Computed values

According to r2SCAN, a Pd atom occupying a Pt lattice site (Pd_Pt) (site 2 of 2) in PtSi3As2 (space group P1) (1 in 6) has a substitution energy of 1.0 eV.
According to HSE12, BiAs3S6 (space group P21/m) has a calculated Eg of 1.6 eV.
At the r2SCAN level, the (110) surface of Ru2Co3 (space group Immm) (8.4 Å film) shows a surface energy γ of 2.3 J/m^2.
According to evGW0@r2SCAN, a neutral missing Se atom (v_Se) (next to 1 Hg and 3 Zn) in ZnHgSe2 (space group Pmn21) (32-atom cell) has a calculated width of the largest electronic gap close to EF of 1.226 eV and a calculated E_gap (HOMO-LUMO) of 1.226 eV.
According to PBEsol, the (110) facet of In4Pd4Mg5 (space group I4/m) (8.6 Å film) has a surface energy γ of 0.8 J/m^2.
At the HSE06 level, the (10-11) surface of Pt2PdSi4 (space group R-3m) (9.9 Å film) shows an electronic density of states near the Fermi level (within about 0.2 eV) of 0.349 states/eV per atom.
At the r2SCAN level, an Ag atom occupying a Cu lattice site (Ag_Cu) (site 2 of 2) in Ta2CuO6 (space group Immm) (1 in 4) shows a length of lattice vector a of 7.493 Å, a cell parameter along the b axis of 7.582 Å, a c-axis length of 7.618 Å, an average distance from the impurity site to the 4 nearest atoms of 2.138 Å and a relative change in volume per atom of 1.736 %.
At the HISS level, the (100) facet of Zn2Hg3Te5 (space group C2) (5.0 Å film) shows a conduction band minimum below the vacuum level of 3.0 eV.
According to PBEsol, a Cl atom occupying an O lattice site (Cl_O) (site 1 of 3) in TaGaBaO5 (space group C2/c) (1 in 20) has a calculated width of the largest electronic gap close to EF of 3.356 eV and a calculated E_gap (HOMO-LUMO) of 0.000 eV.
According to mBEEF, a neutral In vacancy in Y2InAlN4 (space group Pm) (32-atom cell, from the pure elements) (remark: doubtful: it includes the strain energy of another functional's geometry) has a formation enthalpy of 4.9 eV.
According to PBEsol, AlInBSb3 (space group Cm) has a calculated Eg of 0.0 eV.
At the optPBE-vdW level, BiIn5Ag2Ni2 (space group P3m1) shows an electronic density of states near the Fermi level (within about 0.2 eV) of 0.482 states/eV per atom.
At the HSE06 level, CoMn (space group Pmma) shows an electronic density of states near the Fermi level (within about 0.2 eV) of 0.446 states/eV per atom and an average vF of 5.622 10⁵ m/s.
At the mBEEF level, Fe4Te3SeS4 (space group Cm) shows a volume per atom of 17 Å³/atom.
At the r2SCAN level, Sc3LaAs4Te4 (space group Pm) shows an enthalpy of mixing ΔH_mix from the Pnma end members ScAsTe and LaAsTe of 25.46 meV atom⁻¹.
According to HSE06, the (101) facet of W5Ta4 (space group I4/mmm) (12.1 Å film) (remark: doubtful: it includes the strain energy of another functional's geometry) has a surface energy γ of 3.6 J/m^2.
According to vdW-DF-cx, the (010) facet of AgLaCaTe3 (space group P21/m) (10.8 Å film) has an ionization energy of 4.7 eV.
According to PBEsol, a Cl atom occupying a P lattice site (Cl_P) (site 3 of 4) in beta-ZnP2 (space group P21/c) (1 in 16) has a substitution energy of 0.5 eV.
At the PBEsol level, RuNiCaGe2 (space group I-4m2) (remark: without LO-TO splitting) shows a top zone-centre optical mode of 294 cm^-1.
At the PBEsol+D3(BJ) level, the (101) facet of SnIn2Ag2 (space group P4/mbm) (9.1 Å film) (remark: doubtful) shows an electronic density of states near the Fermi level (within about 0.2 eV) of 0.400 states/eV per atom.
At the r2SCAN level, the (001) facet of NiCo3 (space group Pmmn) (12.8 Å film) shows a surface energy γ of 2.4 J/m^2.
At the r2SCAN level, Si substituting for B (site 5 of 5) in SrCaH2B5O10Cl (space group P1) (1 in 10) shows a total spin magnetic moment of the cell of 0.999 μB and a largest single-site spin moment (m_max) of 0.242 μB.
At the EV93 level, the (100) surface of In2Al3P3As2 (space group Imm2) (8.1 Å film) shows an ionization energy of 5.1 eV.
At the r2SCAN level, a (110) film of MnFe2PdNi2 (about 7 Å thick (on the ordered crystal's own axes), with Co for the outermost Mn) shows a WF of 4.6 eV.